Computed values

| Formula | Space group | Case | Method | Remark | Bader charge of the P atom (defect charge +5) [e] | Bader charge of the P atom (defect charge +1) [e] | Bader charge of the P atom (defect charge -1) [e] |
|---|---|---|---|---|---|---|---|
| ceria (ceric oxide) | Fm-3m, #225 | P at an interstitial site | r2SCAN | this charge state isn't settled | 3.87 | 1.60 | 0.82 |